* dissociative electron attachment to gas-phase RuH2(PF3)3 forming PF3⁻ and RuH2(PF3)2: r2SCAN-D4//ωB97X-D3(BJ) (remark: not checked against measurements) thermodynamic energy threshold E_thr at 0 K 2.11 eV
* O at the coincidence interface of Mo(110) with bcc Ta(110), one solute atom per 0.63 nm², matched at 9:8 surface cells, rotated by 19.5°, Ta strained by 1.1% and 1.1%: RPBE (remark: not checked against measurements; an idealized interface, with no sites tried inside the Ta; an atom of the conductor has entered the other material) minimum segregation energy over all sites, relative to an interstitial site in bulk Mo (negative if bound) -2.30 eV
* OsF5⁺ + F + 2e⁻ channel in electron ionization of gaseous OsF6: PBE0-D3(BJ)//ωB97X-D3(BJ) (remark: not checked against measurements) thermodynamic energy threshold E_thr at 0 K 14.47 eV
* YF3(010), ligand transfer F* + Al(CH3)3 → CH3* + AlF(CH3)2, which hands CH3 to a top Y atom (originally bonded to 8 F), 1.66 nm² cell: transition-state theory on rev-vdW-DF2//r2SCAN+rVV10 (remark: r2SCAN+rVV10 missed its lab check on barriers; a higher saddle may lie on the way; a lower path may exist; the products lie above the transition state; the saddle may be that of another motion) log10 of the pseudo-first-order rate constant in s⁻¹ per free site, from the gas at 1 Torr and 150 °C -2.3, log10 of the pseudo-first-order rate constant in s⁻¹ per free site, from the gas at 1 Torr and 250 °C -1.8, log10 of the pseudo-first-order rate constant in s⁻¹ per free site, from the gas at 1 Torr and 350 °C -1.5, log10 of the rate constant (s⁻¹) from the adsorbed state at 150 °C 0.6, log10 of the rate constant (s⁻¹) from the adsorbed state at 250 °C 3.0, log10 of the rate constant (s⁻¹) from the adsorbed state at 350 °C 4.6
* clean W(110) surface, reaction [S]* + Hf(NMe2)4 → NMe2* + [S]Hf(NMe2)3* (Hf(NMe2)4 = tetrakis(dimethylamido)hafnium) at a full inhibitor layer of benzenethiol (bound by PhSH → C6H5* + S* + ½ H2; 2.0 per nm²), 1.48 nm² cell, gas at 10 Pa: transition-state theory on optB88-vdW//r2SCAN+rVV10 (remark: not checked against measurements; an unconfirmed saddle; with estimated vibrations) base-10 logarithm of the unimolecular rate constant from the adsorbed state in s⁻¹ at 250 °C -8.1
* N_O defect in a-In-Ga-O (In/Ga = 1/2), mean over sites: DD-PBE0 (remark: a learned potential made the glass; not checked against measurements, and a related check on crystals missed) reaction energy ΔE for V_O (charge 0) + ½N2 → filled site (charge -1) with EF at the conduction band minimum (negative if favourable) -0.63 eV, reaction energy ΔE for V_O (charge +2) + ½N2 → filled site (charge -1) with EF at the conduction band minimum (negative if favourable) -1.87 eV
* hexagonal WC (tungsten carbide) [No. 187], hydrogen atoms randomly occupying carbon lattice sites, 2.9 per 100 lattice sites, or 6% of the C sites: DFT-PBEsol closest H···H contact 3.87 angstrom, minimum H–C nearest-neighbor distance 2.63 angstrom, minimum H–W nearest-neighbor distance 2.00 angstrom, closest C···C contact 2.82 angstrom, minimum C–W nearest-neighbor distance 2.16 angstrom, closest W···W contact 2.79 angstrom
* gaseous dichlorodioxochromium (CrO2Cl2), Cl atom (bonded to Cr; one of 2 alike), isolated molecule: r2SCAN ΔSCF on r2SCAN+rVV10 geometries Cl 2p3/2 BE (vs. E_vac, one-point calibration to experiment) 206.48 eV, Cl 2p3/2 core-level shift (CLS) from the line of Cl bound to H in gas-phase HCl -0.91 eV, initial-state term of ΔEB(Cl 2p3/2) relative to Cl attached to H in HCl gas 0.73 eV, core-hole screening part of the Cl 2p3/2 CLS relative to Cl bonded to H in an isolated HCl molecule -1.64 eV
* trigonal Pt2Al3 intermetallic [No. 164], 0.2 at.% excess Pt: RPBE + dilute-defect thermodynamics (remark: the same calculation in r2SCAN missed its lab check on diffusion in compounds; a lower path may exist) Arrhenius activation energy of D⊥c for the Al antisite-vacancy pair at 300 °C, including defect formation and migration 8.53 eV, effective activation energy for divacancy-mediated diffusion in the basal plane at 300 °C (formation + migration) 4.32 eV
* H⁻ + HCNH⁺ ion-pair channel of gas-phase CH2=NH under electron impact, parent molecule: methanimine: CCSD(T)//ωB97X-D3(BJ) (remark: not checked against measurements) thermodynamic energy threshold E_thr at 0 K 10.36 eV
* IrSi [Pnma], C migration by the interstitial mechanism, in the fastest direction, along [001]: r2SCAN + harmonic transition-state theory (remark: not checked against measurements) log10 of the diffusion coefficient in m²/s at 100 °C -27.2, log10 of the diffusion coefficient in m²/s at 400 °C -17.7, log10 of the diffusion coefficient in m²/s at 800 °C -13.3, diffusion activation energy Q (from the slope of the Arrhenius plot at 400 °C) 1.57 eV, base-10 logarithm of the Arrhenius prefactor for diffusion in m²/s at 400 °C -5.9
* clean (100) surface of TiN, MoCl5 adsorbed on a full inhibitor layer of hexafluoroacetylacetone (enol) (bound by Hhfac → C5HO2F6* + ½ H2; 2.8 per nm²), less one molecule per cell,, 1.78 nm² cell: transition-state theory on rev-vdW-DF2//r2SCAN+rVV10 (remark: not checked against measurements; its electronic state is in doubt; with estimated vibrations) molecular desorption activation energy from the local Arrhenius slope at 400 °C 3.75 eV, common logarithm of k_des in s⁻¹ for the molecularly adsorbed species leaving intact at 250 °C -16.9, common logarithm of k_des in s⁻¹ for the molecularly adsorbed species leaving intact at 400 °C -8.8, common logarithm of k_des in s⁻¹ for the molecularly adsorbed species leaving intact at 550 °C -3.7